Calculated properties

monoclinic Nb2P4O15 (P21), C substitutional on O, site at 0.48 0.77 0.72, multiplicity 2, Wyckoff letter a
functional: DD-RSH-CAM
(2+/+) level relative to the valence band maximum: 3.81 eV
(2+/+) level's depth below the conduction band minimum: 4.09 eV
(+/0) level relative to the valence band maximum: 5.21 eV
(+/0) level's depth below the conduction band minimum: 2.69 eV

cubic Y3ScO6 (Ia-3), (201) surface, outermost layer Y, subsurface YO2, from the bulk band edges
functional: DFT (r2SCAN)
electron affinity (EA): 0.8 eV

CdZnS2 (P-4m2), Zn vacancy, in the growth that favours it most
functional: r2SCAN with HSE06 band edges
remark: further charges may be stable
charge-state +4 formation energy (EF at the VB maximum): 1.61 eV
charge-state +3 formation energy (EF at the VB maximum): 1.49 eV
charge-state +2 formation energy (EF at the VB maximum): 1.37 eV
charge-state 0 formation energy (EF at the VB maximum): 2.44 eV
charge-state -1 formation energy (EF at the VB maximum): 3.18 eV
charge-state -2 formation energy (EF at the VB maximum): 4.34 eV

SrCa2SnTe4 (P2/m), (111) surface, ending in SrCa2SnTe4 over SrCa2SnTe4
functional: r2SCAN+rVV10
change in distance of the outermost Sr atoms from the slab midplane on relaxation: 0.00 Å
change in distance of the outermost Ca atoms from the slab midplane on relaxation: -0.14 Å
change in distance of the outermost Sn atoms from the slab midplane on relaxation: -0.16 Å